Computed values

Compound, Symmetry, Case, Functional, Iron Bader net charge at a total defect charge of 0 [e], Iron Bader net charge at a total defect charge of -1 [e]
GaAlSb2, P-4m2, "Fe on Ga's site, an ordered alloy", r2SCAN+rVV10, 0.57, 0.51